Formula & Case & Functional & Remark & Isotropic ¹⁷O hyperfine coupling [MHz] & Principal ¹⁷O hyperfine value (smallest in size) [MHz] & Principal ¹⁷O hyperfine value (middle in size) [MHz] & Principal ¹⁷O hyperfine value (largest in size) [MHz] \\
\hline
amorphous InGaZnO$_4$ quenched at 3 K/ps & O atom (neighbours Ga at 1.99 Å (which has 5 O), Ga at 2.15 Å (6 O), In at 2.22 Å (6 O), In at 2.28 Å (5 O); 2.72 Å from the defect) at an O vacancy (charge +1; the missing O was bonded to 3 In and 1 Zn; nearest metals In at 2.1 Å, Zn at 2.2 Å, In at 2.6 Å, In at 3.1 Å and In at 3.3 Å) & HSE06 on r²SCAN geometries & not checked against measurements; a learned potential made the glass; it may ionize in a larger cell; this form is never the stable one in HSE06 & -64.3 & -58.8 & -58.9 & -75.2 \\